Simulation summary

compound & space group & functional & result \\
\hline
HfZr5N5 & C2/m, #12 & PBEsol & ΔHf -1.8 eV per atom \\
Zr3GeN & Cmcm, #63 & optB88-vdW & N(E) within ~0.4 eV of EF 0.486 states/eV per atom \\